Calculated properties

compound & space group & case & method & remark & result \\
\hline
TaN (tantalum nitride) & P-6m2 & WC-type structure, under a constant hydrostatic pressure of 8 GPa, in tension along [0001], other stresses relaxed, stress and strain counted from the hydrostatic state & DFT (r2SCAN) & - & Ta-N bond length (most elongated bond of this type) under a tensile strain of 0% 2.210 angstrom; Ta-N bond length (most elongated bond of this type) under a tensile strain of 1% 2.217 angstrom; Ta-N bond length (most elongated bond of this type) under a tensile strain of 2.5% 2.228 angstrom; Ta-N bond length (most elongated bond of this type) under a tensile strain of 5% 2.247 angstrom; Ta-N bond length (most elongated bond of this type) under a tensile strain of 7.5% 2.267 angstrom; Ta-N bond length (most elongated bond of this type) under a tensile strain of 10% 2.288 angstrom \\
Ir & Fm-3m & interstitial Cl at the 1/2⟨110⟩ edge dislocation, Burgers vector 1/2⟨110⟩, line along ⟨112⟩, glide plane (111), one defect per 9.4 Å of line & DFT-PBEsol & - & nearest-neighbor distance of Cl in the bulk 2.07 angstrom; Lowdin charge of Cl, bulk 0.57 e \\
amorphous InGaZnO4 (cooled at 3 K/ps) & - & In atom (bonded to 6 O at 2.10 to 2.34 Å), defect-free, quenched sample 7 & r²SCAN with semicore states & such values missed their lab check, which had only other elements; a learned potential made the glass; the sign means little, as η is near 1 & ¹¹⁵In C_Q 193 MHz \\
Zn in place of one Ti atom 4.0 Å below the Al-terminated Al3Ti(110) surface & - & - & RPBE on rescaled rev-vdW-DF2 geometries & the same calculation in rev-vdW-DF2 missed its lab check on pure metals & energy to replace one titanium atom with zinc using the elemental solids as reservoirs 1.67 eV \\
isolated system of one neutral xenon atom and one neutral rhenium atom & - & lowest electronic state found, relative to the separate atoms & scalar-relativistic CCSD(T) & not checked against measurements; lacks spin-orbit coupling, which matters here & pair potential V(r) at r = 1.2 Å 145.2 eV; pair potential V(r) at r = 1.3 Å 98.00 eV; pair potential V(r) at r = 1.4 Å 66.31 eV; pair potential V(r) at r = 1.5 Å 44.95 eV; pair potential V(r) at r = 1.6 Å 30.64 eV; pair potential V(r) at r = 1.8 Å 14.67 eV \\
N on O's site in amorphous In-Zn oxide (In:Zn = 2:1) & - & at an O site originally bonded to In at 2.11 Å, In at 2.14 Å, In at 2.16 Å, Zn at 2.39 Å & HSE06 (relaxed in HSE06) & a learned potential made the glass; not checked against measurements, and a related check on crystals missed; one site in one model & effective U of the defect 0.31 eV \\
amorphous Al2O3 & - & one H2 molecule, at one cell's lowest site, centred 2.46 Å from the nearest atom of the undisturbed glass, closest contact H to O 2.15 Å, at rest & r²SCAN+rVV10 & a learned potential made the glass & total Bader charge of the molecule -0.02 e; bond distance within the molecule 0.756 angstrom; largest shift in position of a host atom 0.07 angstrom; strain energy of the glass network 0.03 eV \\
amorphous Ta2O5 with 4.7 OH per nm² & - & HfI4 adsorbed, 1.27 nm² cell, gas at 10 Pa & transition-state theory on ωB97M-V//r²SCAN+rVV10 & not checked against measurements; includes a surface proton's move; one patch of a glass that a learned potential made; the slab has a lower form & log10 of the equilibrium site occupancy (fraction of sites) by the intact molecule at 250 °C, neglecting reactions 0.0 \\
c-[CCCH2CHCHCCHCH]* + O* → c-[CCCHCHCCHCHCH]* + OH* on Rh(111) & - & - & r²SCAN+rVV10//rev-vdW-DF2 & the same calculation in rev-vdW-DF2 missed its lab check; the slab's lower magnetic state isn't used & activation energy relative to the separately adsorbed reactants 1.30 eV \\
the gas-phase dissociation nPrCHO → nPr + HCO & - & parent molecule: butanal & ωB97M-V//ωB97X-D3(BJ) & not checked against measurements & 0 K bond dissociation energy 3.54 eV \\
conversion of [In(OH)3(NH2)]⁻ and H2O2 to [In(OH)3(OOH)]⁻ and NH3 in water & - & undissociated molecules at 1 mol/L in pure water, no explicit solvent & PBE0-D3(BJ)/SMD//B3LYP-D4 & checked against only a few measurements & free energy of reaction ΔG_r (T = 25 °C) -42.3 kJ/mol \\
trisilylamine adsorbed on bare Si(100), with buckled dimers (p(2×2)) & - & coverage 0.85 per nm², intact & rev-vdW-DF2//r²SCAN+rVV10 & the same calculation in r2SCAN+rVV10 missed its lab check; at best metastable, as a reacted form is lower in r2SCAN+rVV10 & adsorption energy E_ads (negative = exothermic) -0.97 eV \\
vacuum-separated HfO2 (110) slab containing 8 cation layers and constructed from the monoclinic structure (space group P21/c) & - & with 3 HF taken up on each face per 38 Å² cell & r²SCAN+rVV10 & not checked against measurements; sensitive to the arrangement of H & unsigned vacuum potential jump ΔV_vac between opposite faces 0.00 eV; ΔIP vs. bare film (bulk VBM reference, mean of both surfaces) 1.83 eV \\
orthorhombic dimolybdenum carbide & - & r2SCAN structure, axes a < c < b & r²SCAN with spin–orbit coupling & - & product of bulk resistivity and electron mean free path for current along a, with constant mean free path 9.99 ×10⁻¹⁶ Ω m²; b-axis ρ₀λ figure of merit in the constant-mean-free-path approximation 14.1 ×10⁻¹⁶ Ω m²; resistivity–mean free path product for transport along c, constant-λ approximation 9.66 ×10⁻¹⁶ Ω m²; ρλ product (constant mean free path, from the direction-averaged conductivity) 10.9 ×10⁻¹⁶ Ω m² \\
layered Ruddlesden-Popper perovskite Sr2ZrO4 & - & stress-free & HSE06 on r²SCAN+rVV10 geometries & not checked against measurements & energy relative to 1 perovskite SrZrO3 + 1 rock-salt SrO 64.6 meV per formula unit \\
reaction Mo(cyclo[CCHCHCHCHCH])* → Mo* + cyclo[CCHCHCHCHCH]* on Mo/N-terminated β-Mo2N(001) & - & - & optB88-vdW//rev-vdW-DF2 & this method puts whole depositions too far uphill & Δ_rE for separately adsorbed species 0.21 eV \\